Task: estimate the HSE result for a Cd(In) center (site 2 of 2) in TlIn₄I₅ [C2/m, monoclinic] (1-in-12 replacement) (remark: doubtful).
Answer: theoretical width of the largest electronic gap close to E_F 0.777 eV

Task: estimate the r²SCAN result for Si substituting for Sb (site 3 of 3) in Ga4AlAs2Sb3 [Cm] (1 in 9).
Answer: cell parameter a 13.88 Å, cell length b 4.168 Å, unit-cell edge length c 10.25 Å, average of the 4 shortest interatomic distances from the doping site 2.416 Å and relative change in mean atomic volume -1.856 %

Task: estimate the HSEsol result for Mg5CrSi6O18 [P-1] (middle pair).
Answer: theoretical width of the largest electronic gap close to E_F 3.577 eV, theoretical highest occupied to lowest unoccupied eigenvalue gap 3.577 eV, total magnetization of the cell 8 μB and max. atomic spin moment m_s 3.311 μB

Task: estimate the AM05 result for a Ge(N) center (site 6 of 8) in ZnN₆ [C2, monoclinic] (1-in-48 replacement).
Answer: total magnetization of the cell 1 μB and max. atomic spin moment m_s 0.270 μB

Task: estimate the PBEsol+D3(BJ) result for BaCaSr₂Zn₂Bi₄ [Cm, monoclinic] (remark: doubtful: it includes the strain energy of another functional's geometry).
Answer: excess enthalpy over a mechanical mixture of Cmc21 BaSrZnBi₂ and Cmc21 CaSrZnBi₂ 2.154 meV atom⁻¹

Q: What does PET-MAD-S 1.6 (machine-learned potential) give for a (0 1 0) slab of La₂IrPd [P2₁/m, monoclinic] (8.7 Å thick)?
A: The surface energy is 1.1 J/m².

Task: estimate the GGA-PBEsol result for a (101̄0) slab of LaPdPb [P6̄2m, hexagonal] (13.4 Å thick).
Answer: work function 3.0 eV

Q: What does r²SCAN give for a neutral Heᵢ center in LaAgOSe [P4/nmm, tetragonal] (supercell of 32 atoms)?
A: The max. displacement of host atoms is 0.140 Å.

Q: What does r2SCAN+D3(BJ)-ATM give for a neutral v(Al) center (site 1 of 2) in GaAl₃N₄ [I4̄2m, tetragonal] (40-site supercell, all Δμ = 0 relative to the elemental phases)?
A: The E_f is 9.6 eV.

Q: What does r²SCAN give for the (001) surface of AgCuO2 [P21/c] (12.0 Å film)?
A: The work function is 5.5 eV.

Task: estimate the GGA-PBEsol result for a (1 1 0) slab of CaMgAgGa [F4̄3m, cubic] (7.3 Å thick).
Answer: theoretical band gap 0.0 eV

Q: What does HSE give for a neutral Ga-on-In antisite (site 2 of 2) in In3Ga3Al2P8 [P-4] (32-atom cell)?
A: The theoretical width of the largest electronic gap close to E_F is 2.310 eV and the theoretical highest occupied to lowest unoccupied eigenvalue gap is 2.310 eV.

Task: estimate the r²SCAN result for a (101̄0) slab of In₅Bi [R32, rhombohedral] (9.9 Å thick) (remark: doubtful: the cells may differ in a second way, such as a distortion that only some of them made, so their differences needn't come from the stated change).
Answer: work function 3.9 eV

Task: estimate the GGA-PBEsol result for a neutral Mo vacancy (site 2 of 2) in Ta4Mo3 [I4/mmm] (35-atom cell, Mo-rich).
Answer: E_f 3.3 eV

Q: What does MACE-MPA-0 (machine-learned potential) give for a (1 1 0) slab of ZrNb₂Mo [P4/mmm, tetragonal] (9.1 Å thick)?
A: The surface energy is 2.0 J/m².

Task: estimate the BEEF-vdW result for a neutral v(Cu) center (site 2 of 2) in Cu₃SbSe₄ [Pmn2₁, orthorhombic] (supercell of 32 atoms).
Answer: density of states within about 0.4 eV of the Fermi energy 0.376 states/eV per atom